Simulation summary

According to RPBE//rev-vdW-DF2, AlH₂(N(CH₃)₂) on Al₃Ta(110), Al termination (remark: the same calculation in rev-vdW-DF2 missed its lab check) has an Ead (negative = bound) of -1.57 eV and a formation energy relative to Al(s), CH₄(g), NH₃(g) and H₂(g) of 1.20 eV.
At the RPBE-D3//r²SCAN+rVV10 level, HF on NH₂/H-terminated Si(100)-(2×1), one of each per dimer, with the NH₂ groups all on one side of the dimer row (undissociated, 0.85 molecules/nm²) (remark: not checked against measurements) shows an energy of adsorption, negative when adsorption is favorable of -0.70 eV.
At the ωB97M-V//r²SCAN+rVV10 level, InMe3 adsorbed on fluorinated monoclinic HfO2(-111), with 18.3 F per nm² (undissociated, 0.76 molecules/nm²) (remark: not checked against measurements; partly dissociated, with a bond stretched by over 18%; the surface is metastable, as it has a lower form; at best metastable, as a reacted form is lower in r2SCAN+rVV10; a bond of the surface opens) shows an energy of adsorption, negative when adsorption is favorable of -0.99 eV.
At the r²SCAN+rVV10 level, BCl₃ on the siloxane-terminated α-quartz SiO₂(0001) surface (undissociated, 0.70 molecules/nm²) (remark: not checked against measurements) shows an energy of adsorption, negative when adsorption is favorable of -0.33 eV.
According to RPA+rSE@PBEsol//r²SCAN+rVV10, HF on the bare InP(110) surface (undissociated, 0.68 molecules/nm²) (remark: not checked against measurements) has an energy of adsorption, negative when adsorption is favorable of -0.58 eV.
At the ωB97M-V//r²SCAN+rVV10 level, H₂S on hydroxylated α-Al₂O₃(11̄02) (4.1 terminal OH, 4.1 bridging OH per nm²) (undissociated, 0.82 molecules/nm²) (remark: not checked against measurements; at best metastable, as a reacted form is lower in r2SCAN+rVV10) shows an energy of adsorption, negative when adsorption is favorable of -0.87 eV.
According to vdW-DF2, ZnEt2 adsorbed on TiN(111), with a full layer of O in the places of the next N (coverage 0.68 per nm², intact) (remark: not checked against measurements; an idealized termination) has an energy of adsorption, negative when adsorption is favorable of -0.51 eV.
According to RPA@PBEsol//r²SCAN+rVV10, HBr adsorbed on bare Ru(0001) (coverage 0.99 per nm², intact) (remark: not checked against measurements; at best metastable, as a reacted form is lower in r2SCAN+rVV10) has an energy of adsorption, negative when adsorption is favorable of -0.36 eV.